Calculated properties

Bi3Sb2ScTe9 (space group P3m1, No. 156), uniaxial strain ∥ [11-20]: +1% by rev-vdW-DF2 -> energy relative to the unstrained cell 0.485 meV/atom, uniaxial stress, positive in tension 0.471 GPa
Al8C2S7O (space group Cm), +1.5% biaxial strain in the (010) plane, other dimensions held by DFT (r2SCAN) -> energy relative to the unstrained cell 3.528 meV/atom, mean in-plane stress, positive in tension 2.061 GPa
H6SeSBr2 (space group R3m), +1% biaxial strain in the (0001) plane by MACE-MPA-0+D3(BJ) (machine-learned potential) -> energy relative to the unstrained cell 0.218 meV/atom, mean in-plane stress, positive in tension 0.182 GPa
Pb2BiTaO6 (space group C2/m), -3% biaxial strain in the (100) plane, other dimensions held by MACE-MPA-0 (machine-learned potential) -> energy relative to the unstrained cell 27.49 meV/atom, mean in-plane stress, positive in tension -10.36 GPa
Ba6HgIn3Zn2 (space group Immm, No. 71), +6.75% [010]/[100] shear strain by MACE-MPA-0 (machine-learned potential) -> energy relative to the unstrained cell 10.97 meV/atom, shear stress 1.398 GPa
Sr3V2O8 (space group R-3m), +1% biaxial strain in the (10-10) plane by DFT (r2SCAN) -> energy relative to the unstrained cell 1.357 meV/atom, mean in-plane stress, positive in tension 1.699 GPa
AuIn2 (space group Pnma, No. 62), -2% biaxial strain parallel to (010) by DFT (r2SCAN) (remark: doubtful) -> energy relative to the unstrained cell 4.982 meV/atom
CrGa2O8Te (space group Cmmm, No. 65), (001) plane strained biaxially by +2.4%, remaining dimensions unchanged by SevenNet-0 (machine-learned potential) -> energy relative to the unstrained cell 11.49 meV/atom, mean in-plane stress, positive in tension 6.613 GPa
high-pressure clinoenstatite (MgSiO3) (space group C2/c), +1.8% shear strain between [001] and [010] by DFT (r2SCAN) -> energy relative to the unstrained cell 1.037 meV/atom, shear stress 1.826 GPa
I4InO12Rb (space group C2, No. 5), +1% biaxial strain parallel to (001) by DFT (r2SCAN) -> energy relative to the unstrained cell 0.284 meV/atom, mean in-plane stress, positive in tension 0.485 GPa
BiGa2Sr2 (space group Cmmm, No. 65), (001) plane strained biaxially by +3%, remaining dimensions unchanged by MACE-MPA-0 (machine-learned potential) -> energy relative to the unstrained cell 11.86 meV/atom, mean in-plane stress, positive in tension 1.915 GPa
ordered PbS0.25Te0.75 (space group R-3m, No. 166), -1.5% biaxial strain parallel to (0001) by PET-MAD-S 1.6 (machine-learned potential) -> energy relative to the unstrained cell 2.526 meV/atom, mean in-plane stress, positive in tension -0.822 GPa